Simulation summary

Q: What does vdW-DF3-opt1 give for Ag1 I5 Na4 (No. 71)?
A: The ΔH$_f$ is -1.32 eV/atom.